Formula; Space group; Case; Theory; Remark; Calculated bandgap of the photodiode absorber [eV]
SnSiO4; Cmcm; wavelength: 248, thickness: 2000, diameter: 80, bias: 5, gap: HSE06, bands: semilocal; HSE06, with r²SCAN's spin-orbit correction; -; 3.69
ordered ZnTe0.125Se0.875; #216; -; HSE06, with r²SCAN's spin-orbit correction; -; 1.90
magnesium tin nitride (MgSnN2); #14; wavelength: 470, thickness: 500, diameter: 20, bias: 1.2, gap: HSE06, bands: semilocal; HSE06, with r²SCAN's spin-orbit correction; -; 2.21
vanadium(V) oxide (V2O5); #12; wavelength: 248, thickness: 2000, diameter: 80, bias: 5, gap: HSE06, bands: semilocal; HSE06, without spin-orbit coupling; -; 3.14
Ho4In2O9; #36; wavelength: 213, thickness: 1200, diameter: 40, bias: 3, gap: HSE06, bands: semilocal; HSE06, without spin-orbit coupling; 4f levels left out; 3.86